We ran ωB97M-V//r2SCAN+rVV10 on the reaction Si-H* + Hf(NEtMe)4 → Si-Hf(NEtMe)3* + HNEtMe (ligand exchange on a hydrogen-ended surface) on Si(100) (2×1) surface with two H per dimer, one on each dimer atom (1.18 nm² slab cell) (remark: not checked against measurements) and found that its pre-reaction adsorption energy, negative when bound is -0.99 eV, its energy change on going from the separated reactants to the separated products is -0.06 eV, its reaction energy from separated reactants to separated products, best site found is -0.36 eV, its reaction energy ΔE, separated reactants → adsorbed products (before desorption) is -0.53 eV and its desorption energy of the gaseous product is 0.47 eV.
We ran rev-vdW-DF2 on an ordered monolayer of the phosphonic acid C2H7O3P (R-PO(OH)2 → RPO3H* + H*, R = ethyl, H* on a surface anion) on clean monoclinic WO3(001) (grafting density 1.84 molecules/nm², 1 per simulation cell) (remark: this kind of calculation missed its lab check; such changes were mostly too negative; protons moved, so the layer isn't quite the equation's product) and found that its coating-induced vacuum level shift without band bending is -1.17 eV.
We ran r2SCAN on interstitial Si in RhSi in P213 (remark: a host atom left its site as it relaxed) and found that its Ω_rel (supercell size: 216 sites) is 23.4 Å³, its separation between the defect atom and its nearest Rh neighbour is 2.18 Å and its net atomic charge of the Si defect atom from Bader analysis is 0.94 e.
When an O atom (bonded to 2 Ga and 1 Zn; 3.97 Å from the defect) at an O vacancy holding one H (charge -1; as H on metal; the missing O was bonded to 1 In and 3 Ga; nearest metals Ga at 2.0 Å, Ga at 2.2 Å, Ga at 2.5 Å, In at 2.5 Å and In at 2.9 Å) in amorphous form of InGaZnO4 is calculated with HSE06 on r2SCAN geometries (remark: such values missed their lab check; a learned potential made the glass; metals trap two of the electrons, and in HSE06 such forms are almost never as stable as charge +1), the oxygen-17 quadrupolar coupling C_Q is 4.89 MHz.
We ran transition-state theory on rev-vdW-DF2//r2SCAN+rVV10 on the reaction Ta(NMe2)5 → Ta(NMe2)4* + NMe2* (Ta(NMe2)5 = pentakis(dimethylamido)tantalum) on clean (100)-oriented TiN surface (surface cell area 1.16 nm², p = 10 Pa) (remark: this method missed its lab check on sticking probabilities; crowded by its periodic images; the product can fall back, so it assumes a further step that takes 1 s) and found that its log10(r_net / s⁻¹) per site at 150 °C, competing reactions neglected is -3.8, its log10(r_net / s⁻¹) per site at 250 °C, competing reactions neglected is -6.6, its log10(r_net / s⁻¹) per site at 350 °C, competing reactions neglected is -8.5 and its log10(r_net / s⁻¹) per site at 450 °C, competing reactions neglected is -9.8.
When CH3OH adsorbed on Pt(111) is calculated with rev-vdW-DF2 (remark: this method missed its lab check), the adsorption energy E_ads (negative = bound) is -0.57 eV and the reaction energy to form it from the gases CH4, H2O and H2 is 0.60 eV.
We ran HSE06 on amorphous indium gallium oxide (3:1 In:Ga) with one O replaced by N (remark: a learned potential made the glass; not checked against measurements, and a related check on crystals missed) and found that its O vacancy filling energy standard deviation across sites (½N2 as the source, initial charge +2, final charge -1, Fermi energy at the CBM) is 0.69 eV.
When the reaction Si-H + NH3 → Si-NH2 + H2 of one molecule with one Si-H bond in amorphous hydrogenated silicon carbonitride (a-SiCN:H) containing 39 at.% hydrogen (Si36N22C28H54 model) (one site selected for low TS energy, d(Si–H) = 1.49 Å, attacked Si with 1 H, 1 N and 2 C neighbors, leaving H with 1 Si) is calculated with PBE0-D3(BJ) on r2SCAN+rVV10 geometries (remark: not checked against measurements; the glass is a bond-switching model), the energy of the pre-reaction complex relative to the gas-phase molecule and the bare glass is -0.60 eV.
When the reaction HfCl4 → HfCl3* + Cl* (dissociative adsorption) on bare rutile SnO2(110) (1.29 nm² slab cell) is calculated with r2SCAN+rVV10 (remark: sensitive to the slab's thickness), the zero-point vibrational contribution to ΔE_ads in the pre-reaction state is 0.04 eV and the ZPE correction to the reaction energy, separated reactants → product is 0.04 eV.
We ran PBEsol on rutile-type TiO2 ((101) film strained 50% of the way to the lattice of RuO2, space group P21/c, the ideal rutile cell's axes, single domain at 0 K and fixed strain) (remark: the same calculation in r2SCAN+rVV10 missed its lab check; functionals disagree over twofold along one direction; undoped rutile TiO2 comes out much too soft) and found that its mean static relative permittivity is 474, its out-of-plane ε(0) is 780, its zero-frequency relative permittivity along a is 388, its static κ along the b axis is 265 and its static dielectric tensor component ε_cc is 770.
We ran ωB97M-V with measured sublimation enthalpies and rev-vdW-DF2's formation energy of the solid on the reaction Co(CO)3(NO)(g) + 4 SiH2I2(g) → CoSi2(s) + 2 SiI4(g) + 3 CO(g) + 4 H2(g) + NO(g) (remark: this method missed its lab check) and found that its ΔH_r at 298 K is -1.09 eV.
When the reaction Mo((CH3)3CN)2(N(CH3)2)2* → Mo((CH3)3CN)2(CH3NCH2)(N(CH3)2)* + H* on Mo(110) precovered with 24.0 B per nm² (1.75 nm² cell) is calculated with rev-vdW-DF2 (remark: the barrier may be too high, as the path starts above the reactants' lowest state; the search may have missed a lower arrangement of the layer), the stretched C-H bond length in the TS geometry (bond breaking) is 1.52 Å, the absolute value of the transition-state imaginary frequency, frozen slab is 1057 cm-1, the Q_ads^TS (Bader, net) is -0.46 e and the ZPE correction to the forward barrier is -0.14 eV.